Calculated properties

1. oxygen vacancy with incorporated hydrogen near the interface between amorphous Al2O3 and the amorphous SiO2 beneath it, 2.6 Å into the a-Al2O3 from interface 1: DFT-r2SCAN (remark: one site in one model; a metastable level in HSE06; the glass itself may hold the carrier; the passivant doesn't stay bonded at the defect; the same calculation in HSE06 missed its lab check) thermodynamic transition level ε(+2/+1) relative to the valence band maximum of amorphous Al2O3 0.03 eV
2. vacancy on the P site near the interface of Al2O3 and In-terminated InP (001), interface 1, upper (001) surface of InP, cation-terminated, adjoining Al2O3: site 8.0 Å within InP, bonded to 4 In: DFT-HSE06 (remark: one site in one model; a metastable level; this method missed its lab check) thermodynamic transition level ε(0/-1) relative to the valence band maximum of amorphous Al2O3 2.78 eV, E_C − E_t (0/-1, a-Al2O3) 2.66 eV
3. C_i near the Al2O3/4H-SiC(0001) interface, 0.6 Å into the amorphous Al2O3 from interface 2, the C face, (000-1), of 4H-SiC against Al2O3, bonded to 1 C + 1 O at charge +2, bonded to 1 Al + 1 C + 1 O at charge -4: DFT-HSE06 (remark: one site in one model; one charge is only metastable; includes a wider rearrangement of the stack; this method missed its lab check) thermodynamic transition level ε(+1/0) relative to the valence band maximum of amorphous Al2O3 0.80 eV, E_C − E_t (+1/0, a-Al2O3) 4.64 eV
4. interstitial H near the interface of Al2O3 on cation-terminated In0.5Ga0.5As(001), 7.3 Å into the In0.5Ga0.5As from interface 1, the upper cation-terminated (001) face of In0.5Ga0.5As against Al2O3, bonded to 1 As at charge +1, bonded to 1 Ga at charge -1: DFT-HSE06 (remark: one site in one model; one charge is only metastable; this method missed its lab check) thermodynamic transition level ε(+1/-1) relative to the valence band maximum of amorphous Al2O3 3.16 eV, E_C − E_t (+1/-1, a-Al2O3) 2.28 eV